Simulation summary

r2SCAN+rVV10 predicts that orthorhombic Cs$_{2}$SrTa$_{2}$O$_{7}$ (Cmmm, no. 65) has a ΔH$_{f}$ of -3.01 eV per atom.

r2SCAN+rVV10 predicts that hexagonal ordered Cs$_{0.5}$K$_{0.5}$O (P-62m, no. 189) has a ΔH$_{f}$ of -1.20 eV per atom.

r2SCAN gives tetragonal Ti$_{4}$MoAl$_{5}$ (P4/m, no. 83) a ΔH$_{f}$ of -0.41 eV per atom.

PBE+U gives monoclinic V$_{2}$O$_{3}$F (Pc, no. 7) a ΔH$_{f}$ of -2.62 eV per atom.

r2SCANh gives wolframite-type indium orthoniobate a ΔH$_{f}$ of -2.52 eV per atom.

r2SCAN gives hexagonal SrAs (P-62m, no. 189) a ΔH$_{f}$ of -1.29 eV per atom.

r2SCAN+rVV10 predicts that ZnIn2S4 (I-4) has a ΔH$_{f}$ of -0.81 eV per atom.

r2SCAN+U gives monoclinic Ba$_{4}$Mn$_{2}$Nb$_{2}$O$_{11}$ (Pm, no. 6) a ΔH$_{f}$ of -2.93 eV per atom.

r2SCAN+U gives tetragonal MgMnFeF$_{6}$ (P-42$_{1}$m, no. 113) a ΔH$_{f}$ of -3.11 eV per atom.

r2SCAN predicts that monoclinic La$_{2}$MnGaO$_{6}$ (C2/m, no. 12) has a ΔH$_{f}$ of -2.96 eV per atom.

r2SCAN+U predicts that orthorhombic nickel orthovanadate (Cmce, no. 64) has a ΔH$_{f}$ of -1.90 eV per atom.

r2SCAN predicts that cubic Pt$_{7}$Sb (Fm-3m, no. 225) has a ΔH$_{f}$ of -0.10 eV per atom.

PBE gives DySe (Fm-3m) a ΔH$_{f}$ of -1.75 eV per atom.

r2SCAN predicts that monoclinic Cs$_{3}$SnF$_{5}$ (Pm, no. 6) has a ΔH$_{f}$ of -2.75 eV per atom.

r2SCAN predicts that CsMo3Te6 (P-1) has a ΔH$_{f}$ of -0.47 eV per atom.

r2SCAN gives orthorhombic Yb$_{2}$Ga (Pnma, no. 62) a ΔH$_{f}$ of -0.48 eV per atom.

PBE gives cubic OsCu$_{3}$Al$_{4}$ (Im-3m, no. 229) a ΔH$_{f}$ of -0.26 eV per atom.

r2SCAN+U gives orthorhombic MnHfF$_{6}$ (Cmcm, no. 63) a ΔH$_{f}$ of -3.62 eV per atom.

r2SCAN gives tetragonal ZrNi$_{4}$Si$_{2}$ (P4$_{2}$/mnm, no. 136) a ΔH$_{f}$ of -0.67 eV per atom.

r2SCAN predicts that Sr8Ni (P-6m2) has a ΔH$_{f}$ of 0.02 eV per atom.

HSE06 gives trigonal BaSrSF$_{2}$ (P3m1, no. 156) a ΔH$_{f}$ of -3.33 eV per atom.

r2SCAN gives monoclinic Mn$_{5}$C$_{2}$ (C2/c, no. 15) a ΔH$_{f}$ of 0.00 eV per atom.

r2SCAN predicts that NaLaO2 (R-3m) has a ΔH$_{f}$ of -2.71 eV per atom.

r2SCAN gives monoclinic CoOsO$_{2}$Cl$_{4}$ (C2/m, no. 12) a ΔH$_{f}$ of -0.78 eV per atom.

r2SCAN predicts that monoclinic Ba$_{3}$CuIrO$_{6}$ (C2/c, no. 15) has a ΔH$_{f}$ of -2.05 eV per atom.

r2SCAN+rVV10 predicts that K2LiAsS4 (I-42m) has a ΔH$_{f}$ of -1.02 eV per atom.

r2SCAN+U predicts that hexagonal nickel(II) metaborate (P6$_{1}$22, no. 178) has a ΔH$_{f}$ of -2.17 eV per atom.

r2SCAN predicts that orthorhombic Cr$_{2}$BC (Cmcm, no. 63) has a ΔH$_{f}$ of -0.20 eV per atom.

r2SCAN+D4 predicts that monoclinic ordered Hf$_{0.75}$Zr$_{0.25}$Cl (Pm, no. 6) has a ΔH$_{f}$ of -1.53 eV per atom.

r2SCAN gives Ni3Sb2Te2 (Cm) a ΔH$_{f}$ of -0.21 eV per atom.

r2SCAN+U predicts that monoclinic LiTi$_{2}$O$_{4}$ (C2/m, no. 12) has a ΔH$_{f}$ of -3.03 eV per atom.

r2SCAN+rVV10 predicts that tetragonal IrOF$_{4}$ (I4/m, no. 87) has a ΔH$_{f}$ of -1.42 eV per atom.